Q: What does scalar-relativistic MP2 give for an isolated pair of neutral S and Sb atoms (lowest electronic state found, relative to the separate atoms) (remark: not checked against measurements)?
A: The interaction potential at an internuclear distance of 0.9 Å is 205.1 eV, the interaction potential at an internuclear distance of 1 Å is 134.6 eV, the interaction potential at an internuclear distance of 1.1 Å is 90.25 eV, the interaction potential at an internuclear distance of 1.2 Å is 60.61 eV, the interaction potential at an internuclear distance of 1.3 Å is 39.92 eV and the interaction potential at an internuclear distance of 1.4 Å is 25.29 eV.

Task: estimate the r2SCAN on r2SCAN+rVV10 geometries result for the reaction Si-CH3 + HCl → Si-Cl + CH4 of one molecule with one Si-CH3 bond in a-SiCN:H (39 at.% H, Si36N22C28H54) (lowest located in a site search for this bond type) (remark: barely checked against measurements; the glass is a bond-switching model; probably about 0.2 eV too low, to judge by coupled cluster on molecules; a higher saddle may lie on the way).
Answer: ΔE‡ (relative to the separated gas molecule and glass) 0.84 eV

Task: estimate the r2SCAN on r2SCAN+rVV10 geometries result for an S atom (in O2S; bonded to 2 O, and to Si of the surface) of reacted SO2 (inserted into a surface Si-Si bond) on Cl/Si(100)-(2×1) (1 ML, one Cl per dimer atom) (0.85 nm⁻² coverage) (remark: other products may be lower).
Answer: ground-state Bader charge of S 1.26 e

Q: What does rev-vdW-DF2 give for BC adsorbed on C54-TiSi2(111) with Si termination?
A: The net charge of the adsorbed species by Bader analysis is -2.37 e, the adsorption-induced work function change at a coverage of one adsorbate per 1.36 nm² is 0.02 eV and the upper end of the adsorbate's harmonic vibrational spectrum is 975 1/cm.

Q: What does harmonic transition-state theory on RPBE//rev-vdW-DF2 give for the reaction C6H6* → cyclo[CCHCHCHCHCH]* + H* on Si-terminated Mo3Si(110) (remark: the reactant is unbound in this method, so this means little)?
A: The log10 of the rate constant of the forward reaction in s⁻¹ at 200 °C is 2.4, the log10 of the rate constant of the forward reaction in s⁻¹ at 300 °C is 4.1 and the log10 of the rate constant of the forward reaction in s⁻¹ at 400 °C is 5.3.

Task: estimate the HSE06 + transition-state theory with a kT/h prefactor result for near-interfacial V_O in an amorphous HfO2/In2O3 bilayer, both layers amorphous (2.4 Å into the amorphous In2O3 from interface 1, total charge 0, reaction: the O vacancy + H2 → 2 H on its cations) (remark: one path at one site in one model; a route with other bond changes is lower; an end point may not be fully relaxed; may include a change elsewhere in the stack; not checked against measurements).
Answer: common logarithm of the zero-point-corrected back-reaction rate in s⁻¹ at 125 °C 2.2 and common logarithm of the zero-point-corrected back-reaction rate in s⁻¹ at 400 °C 6.8

Task: estimate the ωB97X-D3(BJ) result for the gas-phase transition state leading from NH3 and cyclic OSiH2OSiH2OSiH2OSiH2 to NH2SiH2OSiH2OSiH2OSiH2OH (singlet path; second reactant: a molecular model of a siloxane ring of four Si; surface modeled: silica).
Answer: forming Si–N bond length 1.86 angstrom and Si–N Mayer bond order (forming bond) 0.82

Task: estimate the r2SCAN result for Mg on Al's site in wurtzite AlN (P63mc) (charge -1) (remark: such values missed their lab check).
Answer: average change in nitrogen 1s binding energy from its perfect-crystal value for 3 atoms 2.0 Å from the defect center (initial-state approximation) -1.20 eV, initial-state ΔBE(N 1s) vs. defect-free crystal (single atom at r = 2.1 Å from defect center) -1.08 eV and initial-state ΔBE(N 1s) vs. defect-free crystal (single atom at r = 3.1 Å from defect center) -0.41 eV